Calculated properties

Task: estimate the PBEsol, with the gap widened to HSE06's result for HgAs$_2$O$_6$ (P-31m).
Answer: electronic permittivity with the gap widened to HSE06's 4.1 and static permittivity with the gap widened to HSE06's 13.3

Task: estimate the r²SCAN result for defect chalcopyrite zinc gallium telluride.
Answer: magnetic moment 0.00 μB/atom